First-principles data

r²SCAN predicts that Ru2Cu3 (Immm, orthorhombic) has an atomic volume of 12.6 Å³/atom.

r²SCAN gives SrW2O7 (P21/c, monoclinic) an atomic volume of 14.6 Å³/atom.

r²SCAN+rVV10 predicts that AuCrGeTe5 (Pm) has an atomic volume of 27.8 Å³/atom.

r²SCAN+rVV10 gives Pt2O2(SeO3) (Ibam, orthorhombic) an atomic volume of 13.4 Å³/atom.